At the RPBE level, CsKH2F4 [I422, no. 97] (remark: doubtful: the cell and its end members may not have kept one structure) shows a mixing enthalpy with respect to I4/mcm KHF2 and I4/mcm CsHF2 of 19.97 meV atom⁻¹.